r2SCAN meta-GGA gives VFe4AlSi2 in R-3m ((10-10) biaxial strain, ε = -2.25%) (remark: without LO-TO splitting) an ω_max(Γ) of 428 cm^-1.
r²SCAN+SOC predicts that Sc2ZnIn in P4/mmm (under +4.5% shear between [100] and [001]) has a mean density of states in a window of roughly ±0.2 eV centred on EF of 0.679 states/eV per atom, a Fermi-surface average of vF of 3.143 10⁵ m/s, an energy difference ΔE with respect to the unstrained lattice of 9.543 meV atom⁻¹ and a τ of 3.322 GPa.
DFT (PBEsol) predicts that KRb3Cl4F4 in Amm2 has a bulk modulus of 22 GPa.
DFT (PBEsol) predicts that ordered PbSe0.5Te0.5 in R-3m (+3% biaxial strain in (0001), no Poisson relaxation) (remark: without LO-TO splitting) has an ω_max(Γ) of 126 cm^-1.
BLYP gives CaAu2Al in P63/mmc a volume per atom of 22.2 Å³ per atom.
DFT (PBEsol) predicts that RuCuP in F-43m has a mean density of states in a window of roughly ±0.2 eV centred on EF of 0.485 states/eV per atom, a Fermi-surface average of vF of 6.167 10⁵ m/s, a Hill shear modulus of 67.85 GPa, an E_Hill of 184.0 GPa, a C11 of 300.1 GPa and a C12 of 169.5 GPa.
DFT (PBEsol) predicts that TiIrCu in Cmcm (remark: without LO-TO splitting) has an ω_max(Γ) of 295 cm^-1.
r²SCAN+D3(BJ) gives YZr4O9 in P1 (at 5 GPa) a volume per atom of 11.9 Å³ per atom.
PET-OMAD-S (machine-learned potential) predicts that Zr2AlB6 in R-3m has a Hill shear modulus of 176.6 GPa, an E_Hill of 413.8 GPa, a highest phonon frequency at q = 0 for the cell used in the calculation of 860.0 cm^-1, a ΔE_mix vs. P6/mmm ZrB2 and P6/mmm AlB2 of 37.19 meV atom⁻¹, a ν_VRH of 0.172 and a vL (polycrystal) of 9.217 km s⁻¹.
rev-vdW-DF2 gives Ca4SeTe3 in Cmmm (remark: doubtful: it includes the strain energy of another functional's geometry) a formation energy of -1.79 eV per atom.
r2SCAN meta-GGA gives CaCdF4 in P4/mmm a crystal density of 4.778 g/cc, an average nearest-neighbor distance ⟨dNN⟩ of 2.343 angstrom, an average bond length from Ca to its 8 closest atoms of 2.347 angstrom and an average bond length from Cd to its 8 closest atoms of 2.342 angstrom.
DFT (PBEsol) gives ZrGe2 in Fddd a mean density of states in a window of roughly ±0.2 eV centred on EF of 0.323 states/eV per atom, an isotropically averaged Drude plasma energy of 5.318 eV and a ⟨ρλ⟩ (orientational average) of 13.80 10⁻¹⁶ Ω m².
DFT (PBEsol) gives Si3Ge2Sn in I-4m2 (at 2 GPa) a volume per atom of 22.4 Å³ per atom.
rigid-ion Morse (force field) predicts that NiZrO3 in R-3 ((10-10) biaxial strain, ε = +1.5%) (remark: without LO-TO splitting) has an ω_max(Γ) of 773 cm^-1.
DD-RSH-CAM+SOC predicts that CaPbTi2O6 in P4mm has a calculated minimum direct band gap of 5.087 eV.
r2SCAN meta-GGA gives TlTaF6 in R-3 an ε∞ (isotropic average) of 1.905, a directionally averaged long-wavelength refractive index of 1.380 and a signed birefringence (nε − nω) of 0.000.